First-principles data

Crystal; Method; Remark; Result
aqueous half-reaction [SnF2(H2O)4]²⁺ + 2 e⁻ ⇌ [SnF2(H2O)] + 3 H2O; PBE0-D3(BJ)/SMD//B3LYP-D4 with no outer waters and a literature proton hydration energy; "the same calculation in ωB97M-V/SMD missed its lab check; the method's mean absolute error on like measurements is 0.38 V"; standard reduction potential vs SHE 0.83 V
Σ89 (13 3 0)[001] symmetric tilt grain boundary in bcc Mo; r²SCAN; not checked against measurements; work of separation 4.73 J/m²